Calculated properties

compound, functional, remark, point-defect segregation energy from bulk NiSi (negative if exothermic) [eV]
diffusion of the pair of substitutional Ti and a vacancy on Si sites along the (011) twin boundary in MnP-type NiSi, DFT-PBEsol, not checked against measurements, -0.43